- O interstitial in amorphous In-Ga-Zn-O (In:Ga:Zn = 5:1:3), Q = -1, O coordination: 1 × Zn at 1.97 Å, 2 × In at 2.13, 2.17 Å: DFT-r2SCAN (remark: a learned potential made the glass) net atomic charge of that O from Bader analysis -0.94 e